Calculated properties

crystal; system; functional; remark; result
amorphous In-Ga oxide (In:Ga = 1:5); In atom (bonded to 6 O at 2.08 to 2.34 Å), defect-free, quenched sample 8; HSE06 on r²SCAN geometries; "such values missed their lab check, which had only other elements; a learned potential made the glass"; ¹¹⁵In quadrupole coupling C_Q (eQV_zz/h) 247 MHz
amorphous In-Zn-O with In:Zn = 1:2; "In atom (bonded to 5 O; 3.96 Å from the defect) at an O vacancy with one H 4.2 Å away (charge -1; as H on metal; the missing O was bonded to 2 In and 2 Zn; the metals nearest to the vacant site are In at 1.6 Å, Zn at 2.0 Å, Zn at 2.5 Å, In at 3.1 Å and Zn at 3.3 Å)"; HSE06 on r²SCAN geometries; "such values missed their lab check, which had only other elements; a learned potential made the glass; it may ionize in a larger cell; metals trap two of the electrons, and in HSE06 such forms are almost never as stable as charge +1"; ¹¹⁵In quadrupole coupling C_Q (eQV_zz/h) -246 MHz
amorphous In-Ga oxide (In:Ga = 1:1); In atom (bonded to 6 O at 2.11 to 2.28 Å), defect-free, quenched sample 7; HSE06 on r²SCAN geometries; "such values missed their lab check, which had only other elements; a learned potential made the glass"; ¹¹⁵In quadrupole coupling C_Q (eQV_zz/h) 118 MHz
amorphous multicomponent oxide with In, Ga and Zn cations in a mole ratio of 5:1:3; "In atom (with a share of the trapped electrons; neighbours O at 2.14, 2.23, 2.23 and 2.32 Å; nearest metal In at 2.97 Å; 1.98 Å from the defect) at an O vacancy holding one H (charge -1; as H on metal; the missing O was bonded to 3 In and 1 Zn; nearest metals In at 1.6 Å, In at 2.0 Å, Zn at 2.1 Å, In at 2.7 Å and In at 3.4 Å)"; HSE06 on r²SCAN geometries; "such values missed their lab check, which had only other elements; a learned potential made the glass; it may ionize in a larger cell; metals trap two of the electrons, and in HSE06 such forms are almost never as stable as charge +1"; "¹¹⁵In quadrupole coupling C_Q (eQV_zz/h) 285 MHz; ηQ 0.34"
amorphous In₂O₃; In atom (bonded to 6 O at 2.06 to 2.34 Å) (the lower in coupling of 2 such), quenched, defect-free, sample ID 6; r²SCAN; "such values missed their lab check, which had only other elements; a learned potential made the glass; the sign means little, as η is near 1"; "¹¹⁵In quadrupole coupling C_Q (eQV_zz/h) -126 MHz; ηQ 0.92"
amorphous In-Zn oxide (In:Zn = 1:1); "In atom (bonded to 4 O; 3.90 Å from the defect) at an O vacancy holding two H (charge 0; as two H on metals; the missing O was bonded to 3 In; nearest metals In at 1.9 Å, In at 2.3 Å, In at 2.4 Å, Zn at 3.2 Å and Zn at 3.3 Å)"; r²SCAN; "such values missed their lab check, which had only other elements; a learned potential made the glass; includes a lasting rearrangement of the glass"; "¹¹⁵In quadrupole coupling C_Q (eQV_zz/h) -307 MHz; ηQ 0.76"
amorphous In-Ga-Zn oxide (In:Ga:Zn = 10:1:1); "In atom (neighbours O at 2.15, 2.17, 2.22 and 2.43 Å; H at 1.73 Å; nearest metal Ga at 3.17 Å; 1.73 Å from the defect) at an O vacancy holding two H (charge 0; as two H on metals; the missing O was bonded to 3 In and 1 Ga; nearest metals Ga at 1.8 Å, In at 2.3 Å, In at 2.4 Å, In at 2.5 Å and In at 3.6 Å)"; r²SCAN; "such values missed their lab check, which had only other elements; a learned potential made the glass; includes a lasting rearrangement of the glass"; "¹¹⁵In quadrupole coupling C_Q (eQV_zz/h) -395 MHz; ηQ 0.84"
amorphous In-Zn-O with In:Zn = 2:1; "In atom (bonded to 5 O; 3.56 Å from the defect) at an O vacancy holding one H (charge -1; as H on metal; the missing O was bonded to 2 In and 2 Zn; nearest metals Zn at 1.8 Å, In at 1.8 Å, Zn at 2.3 Å, In at 2.3 Å and Zn at 3.3 Å)"; HSE06 on r²SCAN geometries; "such values missed their lab check, which had only other elements; a learned potential made the glass; the structure isn't a minimum in HSE06; it may ionize in a larger cell; metals trap two of the electrons, and in HSE06 such forms are almost never as stable as charge +1"; ¹¹⁵In quadrupole coupling C_Q (eQV_zz/h) 222 MHz